DFT results

According to rev-vdW-DF2, the band of the antisymmetric deformation of CH3 bonded to Si (6 modes per cell) at the reacting site before the step O-SiMe3* + SiH2Cl2 → O-SiH2Cl* + SiMe3Cl (earlier: SiMe3(NMe2) binds at O-H and loses NMe2 as HNMe2) on α-cristobalite SiO<sub>2</sub>(101) surface with 4.9 single silanol groups per nm² (cell covering 1.6 square nanometres) (remark: such values missed their lab check in r2SCAN+rVV10) has a harmonic wavenumber (intensity-weighted mean) of 1414 cm-1.